Relaxed structures from a DFT study of the reaction Co(CO)3(NO) → Co(CO)2(NO)* + CO (neutral ligand's displacement) on α-cristobalite SiO2(101) with 4.9 single silanols per nm²

They can include metastable forms and reference structures, such as a clean host or a free molecule. Learned potentials proposed many of the starting structures, and made any amorphous part.

A slab (C2CoH16NO67Si32, net moment 2 μB), relaxed in r2SCAN+rVV10 with the first 40 atoms held:
119
Lattice="12.8567 0 0 -2.0524 12.6918 0 0 0 27.5" pbc="T T F"
H 7.08 2.814 6
H 3.353 5.987 6
H -0.375 9.16 6
H 8.755 12.333 6
H 1.73 0.184 6.474
H 10.859 3.357 6.474
H 7.132 6.53 6.474
H 3.405 9.703 6.474
O 5.86 1.102 7.332
O 2.133 4.275 7.332
O 11.262 7.448 7.332
O 7.535 10.621 7.332
Si 6.589 2.542 7.355
Si 2.862 5.715 7.355
Si -0.866 8.888 7.355
Si 8.264 12.061 7.355
Si 2.254 0.295 7.843
O 9.267 0.518 7.773
Si 11.383 3.467 7.843
O 5.539 3.691 7.773
Si 7.656 6.64 7.843
O 1.812 6.864 7.773
Si 3.929 9.813 7.843
O 10.941 10.037 7.773
O 0 2.816 7.898
O 9.129 5.989 7.898
O 5.402 9.162 7.898
O 1.675 12.335 7.898
Si 5.232 0.017 8.345
O 2.383 1.84 8.29
Si 1.505 3.19 8.345
O 11.512 5.013 8.29
Si 10.634 6.363 8.345
O 7.785 8.186 8.29
Si 6.907 9.536 8.345
O 4.058 11.358 8.29
O 7.806 2.577 8.414
O 4.078 5.75 8.414
O 0.351 8.923 8.414
O 9.481 12.096 8.414
Si 10.776 11.237 8.85
Si 9.109 1.721 8.85
O 10.408 2.678 8.863
Si 5.378 4.894 8.856
O 6.681 5.847 8.863
Si 1.649 8.065 8.853
O 2.952 9.02 8.864
O -0.774 12.188 8.865
O 1.525 3.841 9.816
O 10.662 7.006 9.822
O 6.951 10.177 9.819
O 5.23 0.618 9.85
O 10.538 10.658 10.338
O 8.94 1.151 10.352
O 5.191 4.343 10.366
O 1.45 7.494 10.352
O 0.133 2.127 11.232
O 9.216 5.33 11.228
O 5.48 8.497 11.203
Si 6.271 9.91 11.248
Si 4.599 0.397 11.322
Si 0.87 3.569 11.259
Si 9.996 6.748 11.263
O 1.727 11.691 11.335
O -0.179 4.748 11.603
O 8.97 7.946 11.602
O 5.243 11.116 11.563
O 3.62 1.626 11.686
Si 9.432 1.364 11.882
Si 5.677 4.549 11.9
Si 1.924 7.677 11.889
Si 11.042 10.832 11.864
O -0.353 10.167 12.029
O 10.902 0.758 12.133
O 7.148 3.932 12.128
O 3.409 7.087 12.106
O 9.525 2.925 12.275
O 5.792 6.113 12.298
O 2.019 9.235 12.313
O -1.655 12.389 12.261
O 5.785 0.377 12.429
Si 12.459 1.098 12.377
O 2.042 3.626 12.365
Si 8.694 4.303 12.376
O 11.158 6.762 12.389
Si 4.946 7.485 12.359
O 7.416 9.928 12.387
Si 1.161 10.602 12.388
Si -0.393 5.877 12.747
Si 5.082 12.233 12.72
O 8.377 0.562 12.809
Si 3.355 2.785 12.791
O 0.891 6.86 12.83
Si 8.733 9.062 12.755
O 10.002 10.063 12.837
O 4.637 3.77 12.862
O -0.155 1.782 13.833
O 8.909 5.005 13.831
O 5.125 8.239 13.799
O 1.309 11.304 13.845
H 4.903 10.483 14.148
H 0.753 1.756 14.169
O 2.933 2.174 14.229
H 9.79 4.91 14.216
O -0.746 5.169 14.169
H 6.002 8.186 14.203
O 8.386 8.339 14.168
O 4.985 11.449 14.154
H 8.719 7.445 14.309
H -0.359 4.306 14.35
H 1.129 10.789 14.633
H 3.543 1.658 14.769
O 9.221 1.672 15.713
C 8.46 0.829 15.847
C 5.62 0.319 16.174
O 4.587 0.833 16.186
Co 5.173 12.257 16.19
N 5.558 10.685 16.821
O 5.824 9.884 17.639

A slab (C2CoH16NO67Si32), relaxed in r2SCAN+rVV10 with the first 40 atoms held:
119
Lattice="12.8567 0 0 -2.0524 12.6918 0 0 0 27.5" pbc="T T F"
H 7.08 2.814 6
H 3.353 5.987 6
H -0.375 9.16 6
H 8.755 12.333 6
H 1.73 0.184 6.474
H 10.859 3.357 6.474
H 7.132 6.53 6.474
H 3.405 9.703 6.474
O 5.86 1.102 7.332
O 2.133 4.275 7.332
O 11.262 7.448 7.332
O 7.535 10.621 7.332
Si 6.589 2.542 7.355
Si 2.862 5.715 7.355
Si -0.866 8.888 7.355
Si 8.264 12.061 7.355
Si 2.254 0.295 7.843
O 9.267 0.518 7.773
Si 11.383 3.467 7.843
O 5.539 3.691 7.773
Si 7.656 6.64 7.843
O 1.812 6.864 7.773
Si 3.929 9.813 7.843
O 10.941 10.037 7.773
O 0 2.816 7.898
O 9.129 5.989 7.898
O 5.402 9.162 7.898
O 1.675 12.335 7.898
Si 5.232 0.017 8.345
O 2.383 1.84 8.29
Si 1.505 3.19 8.345
O 11.512 5.013 8.29
Si 10.634 6.363 8.345
O 7.785 8.186 8.29
Si 6.907 9.536 8.345
O 4.058 11.358 8.29
O 7.806 2.577 8.414
O 4.078 5.75 8.414
O 0.351 8.923 8.414
O 9.481 12.096 8.414
Si 9.1 1.717 8.849
Si 5.38 4.893 8.849
O 10.407 2.669 8.865
O 6.68 5.851 8.862
Si 1.65 8.061 8.85
O 2.949 9.023 8.865
Si 10.781 11.241 8.852
O -0.771 12.193 8.864
O 5.239 0.663 9.824
O 1.546 3.818 9.829
O 10.64 7.002 9.828
O 6.935 10.18 9.823
O 8.863 1.122 10.332
O 5.21 4.312 10.344
O 1.464 7.455 10.337
O 10.599 10.695 10.362
O 0.061 2.187 11.246
O 5.461 8.529 11.228
Si 4.606 0.463 11.289
Si 0.878 3.585 11.276
O 9.242 5.339 11.294
Si 10.008 6.765 11.294
Si 6.265 9.933 11.264
O 1.784 11.727 11.314
O 3.597 1.666 11.639
O -0.123 4.811 11.591
O 5.251 11.145 11.601
O 8.999 7.976 11.652
Si 9.4 1.314 11.846
Si 5.716 4.543 11.866
Si 1.961 7.664 11.864
Si 11.08 10.908 11.893
O 10.868 0.663 11.987
O 7.172 3.9 12.113
O 3.435 7.06 12.104
O -0.301 10.283 12.111
O 9.547 2.876 12.213
O 5.848 6.114 12.215
O 2.081 9.245 12.184
Si 12.373 1.132 12.348
Si 1.25 10.608 12.344
O -1.657 12.465 12.312
O 5.792 0.484 12.387
O 2.025 3.589 12.415
Si 8.722 4.256 12.39
O 11.193 6.795 12.394
Si 4.976 7.463 12.354
O 7.419 9.932 12.397
Si 5.032 12.272 12.743
O 8.382 0.538 12.844
Si 3.385 2.801 12.788
O 4.649 3.809 12.83
Si -0.357 5.915 12.756
O 0.918 6.914 12.844
Si 8.766 9.121 12.777
O 10.035 10.123 12.84
O 12.483 1.898 13.775
O 5.178 8.13 13.826
O 8.914 4.844 13.887
O 1.489 11.162 13.883
O 3.163 2.141 14.249
H 9.82 4.916 14.213
O -0.693 5.168 14.16
H 6.051 8.021 14.225
O 8.444 8.492 14.237
H 2.415 11.276 14.152
O 4.614 11.556 14.15
H -0.34 4.277 14.278
H 5.045 10.725 14.377
H -0.174 1.376 14.562
H 9.172 8.095 14.726
H 3.935 1.994 14.798
O 11.459 8.269 15.189
N -0.645 9.159 15.161
Co 0.175 10.54 15.412
C -0.877 11.915 15.613
O 0.4 0.047 15.845
C 1.203 10.583 16.854
O 1.732 10.571 17.87

A slab (C2CoH16NO67Si32, net moment 2 μB), relaxed in r2SCAN+rVV10 with the first 40 atoms held:
119
Lattice="12.8567 0 0 -2.0524 12.6918 0 0 0 27.5" pbc="T T F"
H 7.08 2.814 6
H 3.353 5.987 6
H -0.375 9.16 6
H 8.755 12.333 6
H 1.73 0.184 6.474
H 10.859 3.357 6.474
H 7.132 6.53 6.474
H 3.405 9.703 6.474
O 5.86 1.102 7.332
O 2.133 4.275 7.332
O 11.262 7.448 7.332
O 7.535 10.621 7.332
Si 6.589 2.542 7.355
Si 2.862 5.715 7.355
Si -0.866 8.888 7.355
Si 8.264 12.061 7.355
Si 2.254 0.295 7.843
O 9.267 0.518 7.773
Si 11.383 3.467 7.843
O 5.539 3.691 7.773
Si 7.656 6.64 7.843
O 1.812 6.864 7.773
Si 3.929 9.813 7.843
O 10.941 10.037 7.773
O 0 2.816 7.898
O 9.129 5.989 7.898
O 5.402 9.162 7.898
O 1.675 12.335 7.898
Si 5.232 0.017 8.345
O 2.383 1.84 8.29
Si 1.505 3.19 8.345
O 11.512 5.013 8.29
Si 10.634 6.363 8.345
O 7.785 8.186 8.29
Si 6.907 9.536 8.345
O 4.058 11.358 8.29
O 7.806 2.577 8.414
O 4.078 5.75 8.414
O 0.351 8.923 8.414
O 9.481 12.096 8.414
Si 9.1 1.717 8.849
Si 5.38 4.893 8.849
O 10.407 2.669 8.865
O 6.679 5.852 8.862
Si 1.65 8.061 8.851
O 2.949 9.022 8.864
Si 10.781 11.242 8.853
O -0.771 12.193 8.864
O 5.238 0.657 9.827
O 1.547 3.819 9.828
O 10.641 7.003 9.826
O 6.936 10.177 9.825
O 8.862 1.123 10.331
O 5.211 4.312 10.344
O 1.461 7.454 10.337
O 10.6 10.705 10.367
O 0.063 2.175 11.229
O 5.458 8.528 11.229
Si 4.603 0.451 11.29
Si 0.874 3.578 11.271
O 9.227 5.342 11.281
Si 10.004 6.762 11.288
Si 6.265 9.93 11.266
O 1.785 11.713 11.32
O 3.594 1.656 11.639
O -0.134 4.795 11.591
O 9.002 7.978 11.646
O 5.254 11.144 11.606
Si 9.397 1.319 11.845
Si 5.711 4.542 11.868
Si 1.952 7.658 11.867
Si 11.078 10.913 11.9
O 10.866 0.671 11.99
O 7.167 3.902 12.123
O 3.43 7.058 12.103
O -0.307 10.289 12.126
O 9.544 2.882 12.209
O 5.841 6.112 12.22
O 2.067 9.235 12.197
Si 12.371 1.137 12.345
O -1.661 12.468 12.333
O 5.79 0.48 12.389
O 2.019 3.578 12.413
Si 8.718 4.261 12.386
O 11.186 6.78 12.39
Si 4.969 7.462 12.355
O 7.416 9.926 12.403
Si 1.247 10.605 12.366
Si 5.033 12.273 12.745
O 8.379 0.544 12.844
Si 3.381 2.793 12.783
O 4.643 3.803 12.827
Si -0.365 5.901 12.756
O 0.915 6.891 12.84
Si 8.767 9.118 12.775
O 10.028 10.129 12.841
O 12.471 1.92 13.766
O 5.171 8.13 13.828
O 8.928 4.856 13.878
O 1.498 11.17 13.894
H 2.428 11.328 14.124
O 3.156 2.137 14.247
H -0.381 4.24 14.245
H 9.839 4.913 14.195
O -0.703 5.145 14.155
H 6.047 8.025 14.22
O 8.453 8.477 14.234
O 4.623 11.561 14.157
H 5.037 10.718 14.371
H -0.043 1.45 14.535
H 9.162 8.004 14.678
H 3.932 1.952 14.778
O -1.136 8.275 14.985
N -0.389 9.187 15.01
Co 0.309 10.616 15.698
C -0.606 12.138 15.779
O 0.784 0.376 15.922
C 1.693 10.689 16.846
O 2.517 10.734 17.64

A slab (C2CoH16NO67Si32), relaxed in r2SCAN+rVV10 with the first 40 atoms held:
119
Lattice="12.8567 0 0 -2.0524 12.6918 0 0 0 27.5" pbc="T T F"
H 7.08 2.814 6
H 3.353 5.987 6
H -0.375 9.16 6
H 8.755 12.333 6
H 1.73 0.184 6.474
H 10.859 3.357 6.474
H 7.132 6.53 6.474
H 3.405 9.703 6.474
O 5.86 1.102 7.332
O 2.133 4.275 7.332
O 11.262 7.448 7.332
O 7.535 10.621 7.332
Si 6.589 2.542 7.355
Si 2.862 5.715 7.355
Si -0.866 8.888 7.355
Si 8.264 12.061 7.355
Si 2.254 0.294 7.843
O 9.266 0.518 7.774
Si 11.383 3.467 7.843
O 5.539 3.691 7.774
Si 7.656 6.64 7.843
O 1.812 6.864 7.774
Si 3.929 9.813 7.843
O 10.942 10.037 7.774
O 0 2.816 7.898
O 9.129 5.989 7.898
O 5.402 9.162 7.898
O 1.675 12.335 7.898
Si 5.232 0.017 8.345
O 2.383 1.84 8.29
Si 1.505 3.19 8.345
O 11.512 5.013 8.29
Si 10.634 6.363 8.345
O 7.785 8.186 8.29
Si 6.907 9.536 8.345
O 4.058 11.358 8.29
O 7.806 2.577 8.414
O 4.078 5.75 8.414
O 0.351 8.923 8.414
O 9.48 12.096 8.414
Si 9.101 1.717 8.85
Si 5.38 4.893 8.849
O 10.407 2.669 8.865
O 6.679 5.851 8.863
Si 1.65 8.061 8.85
O 2.949 9.023 8.865
Si 10.781 11.242 8.851
O -0.771 12.194 8.864
O 5.238 0.662 9.825
O 1.544 3.819 9.829
O 10.64 7.001 9.829
O 6.937 10.178 9.824
O 8.863 1.122 10.332
O 5.208 4.313 10.345
O 1.461 7.454 10.336
O 10.607 10.694 10.361
O 5.457 8.529 11.227
Si 4.603 0.464 11.289
O 0.055 2.196 11.25
Si 0.877 3.592 11.277
O 9.241 5.345 11.299
Si 10.008 6.77 11.295
Si 6.264 9.931 11.265
O 1.778 11.729 11.316
O 3.596 1.669 11.639
O -0.121 4.82 11.592
O 9.002 7.984 11.649
O 5.252 11.146 11.601
Si 9.399 1.315 11.847
Si 5.715 4.543 11.866
Si 1.96 7.664 11.861
Si 11.081 10.916 11.893
O 10.867 0.664 11.991
O 7.171 3.9 12.111
O 3.433 7.058 12.1
O -0.303 10.285 12.128
O 9.546 2.878 12.211
O 5.847 6.114 12.216
O 2.081 9.245 12.179
Si 12.372 1.137 12.349
Si 1.251 10.608 12.348
O -1.653 12.474 12.303
O 5.789 0.483 12.387
O 2.026 3.594 12.414
Si 8.72 4.257 12.391
O 11.192 6.801 12.396
Si 4.974 7.462 12.352
O 7.412 9.926 12.403
Si 5.03 12.273 12.741
O 8.38 0.54 12.844
Si 3.383 2.803 12.788
O 4.649 3.809 12.831
Si -0.358 5.922 12.758
O 0.917 6.92 12.846
Si 8.768 9.126 12.778
O 10.027 10.14 12.835
O 12.483 1.901 13.777
O 5.17 8.129 13.826
O 8.908 4.839 13.891
O 1.511 11.157 13.885
H 2.439 11.292 14.138
O 4.61 11.557 14.149
O 3.155 2.143 14.248
H 9.813 4.922 14.217
O -0.693 5.176 14.162
H 6.036 8.009 14.234
O 8.468 8.493 14.24
H -0.337 4.288 14.284
H 5.043 10.728 14.377
H -0.205 1.384 14.575
H 9.21 8.124 14.728
H 3.924 1.97 14.793
O -1.36 8.458 15.16
C -0.686 9.391 15.196
Co 0.167 10.901 15.468
N -0.849 12.147 15.671
O 0.339 0.175 15.999
C 1.218 10.513 16.838
O 1.766 10.258 17.811

A slab (C2CoH16NO67Si32, net moment 2 μB), relaxed in r2SCAN+rVV10 with the first 40 atoms held:
119
Lattice="12.8567 0 0 -2.0524 12.6918 0 0 0 27.5" pbc="T T F"
H 7.08 2.814 6
H 3.353 5.987 6
H -0.375 9.16 6
H 8.755 12.333 6
H 1.73 0.184 6.474
H 10.859 3.357 6.474
H 7.132 6.53 6.474
H 3.405 9.703 6.474
O 5.86 1.102 7.332
O 2.133 4.275 7.332
O 11.262 7.448 7.332
O 7.535 10.621 7.332
Si 6.589 2.542 7.355
Si 2.862 5.715 7.355
Si -0.866 8.888 7.355
Si 8.264 12.061 7.355
Si 2.254 0.294 7.843
O 9.266 0.518 7.774
Si 11.383 3.467 7.843
O 5.539 3.691 7.774
Si 7.656 6.64 7.843
O 1.812 6.864 7.774
Si 3.929 9.813 7.843
O 10.942 10.037 7.774
O 0 2.816 7.898
O 9.129 5.989 7.898
O 5.402 9.162 7.898
O 1.675 12.335 7.898
Si 5.232 0.017 8.345
O 2.383 1.84 8.29
Si 1.505 3.19 8.345
O 11.512 5.013 8.29
Si 10.634 6.363 8.345
O 7.785 8.186 8.29
Si 6.907 9.536 8.345
O 4.058 11.358 8.29
O 7.806 2.577 8.414
O 4.078 5.75 8.414
O 0.351 8.923 8.414
O 9.48 12.096 8.414
Si 9.101 1.717 8.85
O 10.407 2.669 8.865
Si 5.38 4.893 8.85
O 6.679 5.852 8.862
Si 1.65 8.061 8.851
O 2.949 9.022 8.865
Si 10.782 11.241 8.855
O -0.771 12.194 8.863
O 5.236 0.661 9.825
O 1.541 3.823 9.826
O 10.643 7.004 9.827
O 6.933 10.18 9.823
O 8.864 1.129 10.335
O 5.209 4.315 10.347
O 1.46 7.456 10.336
O 10.612 10.698 10.37
O 0.053 2.192 11.241
O 5.45 8.535 11.228
Si 4.584 0.459 11.281
Si 0.865 3.593 11.269
O 9.214 5.349 11.275
Si 9.995 6.767 11.283
Si 6.254 9.938 11.261
O 1.749 11.728 11.295
O 3.584 1.668 11.634
O -0.143 4.817 11.576
O 8.992 7.986 11.631
O 5.241 11.153 11.592
Si 9.386 1.329 11.854
Si 5.695 4.547 11.875
Si 1.942 7.671 11.867
Si 11.065 10.919 11.91
O 10.856 0.689 12.012
O 7.155 3.918 12.138
O 3.417 7.077 12.12
O 9.526 2.893 12.22
O 5.823 6.119 12.223
O 2.052 9.252 12.187
O -0.321 10.298 12.178
O -1.676 12.477 12.321
O 5.762 0.47 12.392
Si 12.366 1.151 12.361
O 2.014 3.616 12.405
Si 8.707 4.275 12.389
O 11.168 6.788 12.396
Si 4.961 7.474 12.36
O 7.405 9.944 12.397
Si 1.239 10.625 12.36
Si -0.376 5.912 12.749
Si 5.016 12.275 12.737
O 8.357 0.551 12.84
Si 3.358 2.802 12.781
O 4.626 3.805 12.828
O 0.895 6.915 12.839
Si 8.747 9.119 12.765
O 10.008 10.13 12.843
O 12.484 1.92 13.783
O 5.172 8.149 13.828
O 8.935 4.889 13.873
O 1.536 11.199 13.878
O -0.708 5.151 14.147
H 2.479 11.288 14.101
O 4.606 11.549 14.144
O 3.08 2.151 14.234
H -0.367 4.253 14.249
H 9.847 4.899 14.194
H 6.056 8.059 14.207
O 8.409 8.455 14.209
H 5.038 10.717 14.364
H 0.004 1.445 14.54
H 3.74 1.581 14.633
H 9.038 7.832 14.582
O -1.151 8.307 15.027
C -0.521 9.249 15.196
N -0.527 12.265 15.555
Co 0.314 10.759 15.676
O 0.679 0.343 15.874
C 1.715 10.315 16.719
O 2.543 10.002 17.443

A slab (C2CoH16NO67Si32), relaxed in r2SCAN+rVV10 with the first 40 atoms held:
119
Lattice="12.8567 0 0 -2.0524 12.6918 0 0 0 27.5" pbc="T T F"
H 7.08 2.814 6
H 3.353 5.987 6
H -0.375 9.16 6
H 8.755 12.333 6
H 1.73 0.184 6.474
H 10.859 3.357 6.474
H 7.132 6.53 6.474
H 3.405 9.703 6.474
O 5.86 1.102 7.332
O 2.133 4.275 7.332
O 11.262 7.448 7.332
O 7.535 10.621 7.332
Si 6.589 2.542 7.355
Si 2.862 5.715 7.355
Si -0.866 8.888 7.355
Si 8.264 12.061 7.355
Si 2.254 0.294 7.843
O 9.266 0.518 7.774
Si 11.383 3.467 7.843
O 5.539 3.691 7.774
Si 7.656 6.64 7.843
O 1.812 6.864 7.774
Si 3.929 9.813 7.843
O 10.942 10.037 7.774
O 0 2.816 7.898
O 9.129 5.989 7.898
O 5.402 9.162 7.898
O 1.675 12.335 7.898
Si 5.232 0.017 8.345
O 2.383 1.84 8.29
Si 1.505 3.19 8.345
O 11.512 5.013 8.29
Si 10.634 6.363 8.345
O 7.785 8.186 8.29
Si 6.907 9.536 8.345
O 4.058 11.358 8.29
O 7.806 2.577 8.414
O 4.078 5.75 8.414
O 0.351 8.923 8.414
O 9.48 12.096 8.414
Si 10.78 11.241 8.848
Si 9.101 1.717 8.851
O 10.408 2.669 8.865
Si 5.38 4.892 8.852
O 6.68 5.851 8.862
Si 1.651 8.063 8.851
O 2.95 9.023 8.865
O -0.772 12.194 8.865
O 5.236 0.667 9.821
O 1.541 3.818 9.83
O 10.644 7.002 9.828
O 6.939 10.179 9.823
O 8.878 1.122 10.336
O 5.208 4.315 10.349
O 1.465 7.472 10.344
O 10.593 10.677 10.35
O 5.471 8.522 11.227
Si 4.605 0.462 11.287
O 0.07 2.2 11.278
Si 0.888 3.599 11.285
O 9.25 5.334 11.29
Si 10.009 6.764 11.292
Si 6.269 9.93 11.265
O 1.781 11.724 11.308
O 3.586 1.658 11.639
O -0.112 4.824 11.603
O 8.998 7.972 11.647
O 5.254 11.14 11.601
Si 9.399 1.313 11.856
Si 5.714 4.537 11.874
Si 1.966 7.678 11.87
Si 11.08 10.893 11.877
O 10.87 0.665 12.019
O 7.175 3.902 12.107
O 3.437 7.068 12.103
O -0.303 10.263 12.095
O 9.548 2.875 12.224
O 5.843 6.107 12.228
O 2.087 9.256 12.212
Si 12.384 1.12 12.349
Si 1.242 10.613 12.342
O -1.647 12.455 12.271
O 5.795 0.478 12.375
O 2.041 3.603 12.417
Si 8.723 4.257 12.39
O 11.192 6.802 12.394
Si 4.981 7.462 12.357
O 7.422 9.931 12.399
Si 5.029 12.266 12.745
O 8.38 0.533 12.845
Si 3.394 2.79 12.796
O 4.654 3.795 12.835
Si -0.353 5.933 12.761
O 0.921 6.93 12.85
Si 8.767 9.116 12.775
O 10.034 10.122 12.832
O -0.299 1.84 13.8
O 5.179 8.14 13.826
O 8.917 4.857 13.882
O 1.435 11.203 13.876
O 4.611 11.548 14.148
H 9.823 4.92 14.211
O -0.697 5.201 14.171
H 6.044 8.019 14.236
O 8.454 8.484 14.235
H 2.343 11.41 14.152
O 3.283 2.134 14.268
H -0.272 4.354 14.344
H 5.007 10.693 14.35
H 2.501 1.614 14.472
H 12.392 1.306 14.588
H 9.167 8.033 14.697
O -1.296 8.39 15.146
C -0.687 9.364 15.17
Co 0.046 10.94 15.417
N -1.119 12.054 15.585
O 10.753 12.602 15.921
C 1.08 10.707 16.84
O 1.602 10.534 17.844

A slab (C2CoH16NO67Si32, net moment 2 μB), relaxed in r2SCAN+rVV10 with the first 40 atoms held:
119
Lattice="12.8567 0 0 -2.0524 12.6918 0 0 0 27.5" pbc="T T F"
H 7.08 2.814 6
H 3.353 5.987 6
H -0.375 9.16 6
H 8.755 12.333 6
H 1.73 0.184 6.474
H 10.859 3.357 6.474
H 7.132 6.53 6.474
H 3.405 9.703 6.474
O 5.86 1.102 7.332
O 2.133 4.275 7.332
O 11.262 7.448 7.332
O 7.535 10.621 7.332
Si 6.589 2.542 7.355
Si 2.862 5.715 7.355
Si -0.866 8.888 7.355
Si 8.264 12.061 7.355
Si 2.254 0.294 7.843
O 9.266 0.518 7.774
Si 11.383 3.467 7.843
O 5.539 3.691 7.774
Si 7.656 6.64 7.843
O 1.812 6.864 7.774
Si 3.929 9.813 7.843
O 10.942 10.037 7.774
O 0 2.816 7.898
O 9.129 5.989 7.898
O 5.402 9.162 7.898
O 1.675 12.335 7.898
Si 5.232 0.017 8.345
O 2.383 1.84 8.29
Si 1.505 3.19 8.345
O 11.512 5.013 8.29
Si 10.634 6.363 8.345
O 7.785 8.186 8.29
Si 6.907 9.536 8.345
O 4.058 11.358 8.29
O 7.806 2.577 8.414
O 4.078 5.75 8.414
O 0.351 8.923 8.414
O 9.48 12.096 8.414
Si 9.1 1.717 8.851
O 10.407 2.668 8.866
Si 5.38 4.893 8.852
O 6.679 5.851 8.862
Si 1.65 8.063 8.852
O 2.95 9.022 8.865
Si 10.781 11.241 8.854
O -0.771 12.193 8.864
O 5.238 0.67 9.819
O 1.544 3.812 9.831
O 10.648 6.999 9.828
O 6.936 10.18 9.822
O 8.859 1.131 10.336
O 1.457 7.475 10.345
O 5.207 4.32 10.35
O 10.603 10.696 10.367
O 0.049 2.179 11.242
O 5.469 8.517 11.221
Si 4.587 0.445 11.271
Si 0.877 3.573 11.278
O 9.225 5.327 11.266
Si 10.001 6.748 11.283
Si 6.262 9.928 11.26
O 1.766 11.703 11.263
O 3.561 1.633 11.628
O -0.126 4.8 11.59
O 8.992 7.961 11.634
O 5.24 11.132 11.596
Si 9.375 1.317 11.859
Si 5.687 4.54 11.883
Si 1.942 7.676 11.877
Si 11.058 10.907 11.907
O 10.845 0.675 12.012
O 7.152 3.917 12.137
O 3.419 7.084 12.116
O 9.517 2.878 12.24
O 5.814 6.11 12.246
O 2.047 9.252 12.232
O -0.321 10.297 12.161
Si 1.237 10.632 12.348
O -1.688 12.464 12.329
O 5.766 0.456 12.372
Si 12.354 1.139 12.354
O 2.019 3.567 12.42
Si 8.704 4.268 12.388
O 11.174 6.77 12.396
Si 4.964 7.473 12.361
O 7.417 9.937 12.392
Si 5.008 12.257 12.739
O 8.353 0.531 12.843
Si 3.377 2.759 12.794
O 4.617 3.792 12.825
Si -0.367 5.9 12.755
O 0.9 6.908 12.844
Si 8.748 9.098 12.764
O 10.014 10.104 12.843
O 12.492 1.916 13.774
O 5.169 8.169 13.822
O 1.501 11.274 13.848
O 8.938 4.905 13.864
H 2.435 11.429 14.075
O 4.586 11.529 14.138
H 9.847 4.889 14.192
O -0.701 5.148 14.157
H 6.053 8.086 14.204
O 8.401 8.429 14.204
O 3.296 2.093 14.26
H -0.35 4.255 14.266
H 4.964 10.662 14.324
H 2.779 1.291 14.394
H 8.958 7.713 14.521
H -0.181 1.404 14.577
O -1.083 8.366 15.036
C -0.489 9.333 15.181
N -0.596 12.36 15.493
Co 0.306 10.881 15.626
O 0.536 0.32 15.884
C 1.698 10.486 16.709
O 2.516 10.204 17.454
